Formula  Space group  System  Functional  Result
monoclinic BaP$_2$  P2$_1$/c  -  r2SCAN+rVV10  heat of formation -1.0 eV per atom
orthorhombic SrNiPt$_2$Si$_2$  Cmmm  -  r²SCAN  maximum on-site magnetic moment 0.14 μB; saturation magnetization 0.02 T; absolute spin polarisation at the Fermi level 16 %; energy by which FM order is favored over the best competing order 0.7 meV per magnetic atom
orthorhombic CsFeZrTe$_3$  Cmcm  -  r2SCAN+rVV10  maximum on-site magnetic moment 3.08 μB; saturation magnetization 0.00 T; absolute spin polarisation at the Fermi level 0.0 %; energy by which FM order is favored over the best competing order -28.6 meV per magnetic atom
trigonal Zr$_2$Mn$_2$N  P$\bar{3}$m1  -  r2SCAN+rVV10  ρ 6.31 g/cc; energy relative to competing phases 216 meV per atom; cohesive energy per atom 5.44 eV per atom; density of states at the Fermi energy 0.53 per eV per atom
orthorhombic CoMn$_2$Cr$_2$O$_8$  Imm2  transition: Curie  r2SCAN fit to orders  Curie–Weiss temperature Θ$_{CW}$ from exchange parameters fitted to magnetic orderings -206 K
thallium tin triiodide  Cmcm  -  r2SCAN+rVV10  bulk modulus B$_0$ 23 GPa
rhombohedral LiMnH$_3$  R3c  -  r²SCAN  largest altermagnetic band splitting 0.20 eV; average AM spin splitting 0.049 eV; altermagnetic (AM) stabilisation energy ΔE = min(E$_{non}$-AM) − min(E$_{AM}$) 23.7 meV per magnetic atom
tetragonal SrCdSiS$_4$  I$\bar{4}$  -  r²SCAN  heat of formation -1.3 eV per atom
tetragonal ordered Mg$_{0.2}$Cd$_{0.8}$Te$_{0.2}$Se$_{0.8}$  I$\bar{4}$m2  -  r²SCAN  net magnetic moment μ 0.0 μ_B/atom
triclinic AgNiCl$_4$  P$\bar{1}$  -  r2SCAN+rVV10  heat of formation -0.8 eV per atom
Bi2MgO6  P42/mnm  -  r²SCAN  ρ 7.81 g/cc; energy relative to competing phases 10 meV per atom; cohesive energy per atom 3.98 eV per atom
orthorhombic RaCaGe  Pnma  -  r²SCAN  volume per atom 35 A^3/atom
cubic TlBa$_2$NbO$_6$  Fm$\bar{3}$m  -  r2SCANh  volume per atom 15 A^3/atom
tetragonal RbLiBeF$_4$  I$\bar{4}$  -  r²SCAN  heat of formation -3.3 eV per atom
TaVH2Se4  P-6m2  -  HSE  calculated E$_g$ 1.5 eV
monoclinic LiCuFeF$_6$  C2  -  r2SCAN+U  net magnetic moment μ 0.4 μ_B/atom